First-principles data

formula	case	functional	remark	result
amorphous In-Ga-Zn oxide (In:Ga:Zn = 2:1:2)	O atom (bonded to 2 In and 1 Ga; 2.76 Å from the defect) at an O vacancy with one H 2.9 Å away (charge -1; as H on metal; the missing O was bonded to 2 Ga and 1 Zn; the metals nearest to the vacant site are In at 2.1 Å, In at 2.1 Å, Zn at 2.2 Å, Zn at 3.3 Å and Ga at 3.4 Å)	r2SCAN	not checked against measurements; a learned potential made the glass; it may ionize in a larger cell; metals trap two of the electrons, and in HSE06 such forms are almost never as stable as charge +1; includes a lasting rearrangement of the glass; without the cell's charged background, about 0.2 eV higher per unit of positive charge; with the core hole its sign may differ	initial-state chemical shift of the O 1s binding energy from its mean in the defect-free film -0.17 eV; change in the atom's initial-state O 1s binding energy on introducing the defect 0.18 eV
In-Ga-O in the amorphous phase (In:Ga at. ratio 2:1)	O atom (bonded to 3 In; 3.51 Å from the defect) at an O vacancy (charge +2; the missing O was bonded to 3 In; nearest metals In at 1.8 Å, In at 2.1 Å, In at 2.5 Å, In at 3.3 Å and Ga at 3.3 Å)	r2SCAN	not checked against measurements; a learned potential made the glass; includes a lasting rearrangement of the glass; without the cell's charged background, about 0.2 eV higher per unit of positive charge; with the core hole its sign may differ	initial-state chemical shift of the O 1s binding energy from its mean in the defect-free film -0.39 eV; change in the atom's initial-state O 1s binding energy on introducing the defect -0.03 eV
In-Ga-O in the amorphous phase (In:Ga at. ratio 1:1)	O atom (of a hydroxyl; neighbours Ga at 2.10 Å (which has 5 O), In at 2.19 Å (6 O), In at 2.28 Å (6 O); H at 0.975 Å; 0.98 Å from the defect) at interstitial H (charge +1; as a hydroxyl; nearest metals In at 2.5 Å, Ga at 2.7 Å, In at 2.7 Å, In at 2.8 Å and Ga at 2.9 Å)	r2SCAN	not checked against measurements; a learned potential made the glass; without the cell's charged background, about 0.2 eV higher per unit of positive charge; with the core hole its sign may differ	initial-state chemical shift of the O 1s binding energy from its mean in the defect-free film 0.68 eV; change in the atom's initial-state O 1s binding energy on introducing the defect 1.53 eV
In-Zn-O in the amorphous phase (In:Zn at. ratio 1:2)	O atom (neighbours Zn at 1.91 Å (which has 4 O), In at 2.09 Å (6 O), In at 2.10 Å (6 O)), defect-free, quenched sample 5	r2SCAN	not checked against measurements; a learned potential made the glass	initial-state chemical shift of the O 1s binding energy from its mean in the defect-free film -0.42 eV